DFT results

Calculations on gaseous NbOF2 (name: difluorooxoniobium) with PBE0-D3(BJ)//ωB97X-D3(BJ) (remark: not checked against measurements) yield a vertical ionization energy of 9.22 eV, an AIE of 8.82 eV, an EA_v of 1.34 eV, an AEA of 1.43 eV and an E(neutral) − E(anion) at the anion's equilibrium geometry of 1.53 eV.